DFT results

* Cl at the asymmetric 35.4° grain boundary (1 -4 1)/(-11 -4 5) (Σ27) in L12 Al3Sc, lowest arrangement found, 1.88 solute atoms per nm²: RPBE (remark: not checked against measurements; the solute changed the boundary's structure; counted from an added atom in the bulk, though it's lower there on a host's site; a lower structure may exist) segregation energy from an interstitial site in bulk Al3Sc (negative if bound) (mean per solute atom) -4.21 eV